Simulation summary

amorphous SiO$_{2}$ film surface with an areal OH density of 4.1/nm², reaction O-[C3H9Si]* + MoCp2H2 → O-MoH(C5H5)2* + [C3H9Si]H (MoCp2H2 = bis(cyclopentadienyl)dihydridomolybdenum) at a full inhibitor layer of (dimethylamino)trimethylsilane (bound by SiMe3(NMe2) + H* → SiC3H9* + C2H7N; 2.8 per nm²), less one molecule per cell,, 1.45 nm² surface unit cell, gas-phase pressure of 10 Pa by transition-state theory on ωB97M-V//r2SCAN+rVV10 (remark: not checked against measurements; from a constrained structure, not a true saddle; one patch of a glass that a learned potential made; the slab has a lower form; with estimated vibrations) => log10 of the site-normalised net rate (s⁻¹) at 150 °C, parallel reactions not considered -30.9, log10 of the site-normalised net rate (s⁻¹) at 250 °C, parallel reactions not considered -25.1, log10 of the site-normalised net rate (s⁻¹) at 350 °C, parallel reactions not considered -21.1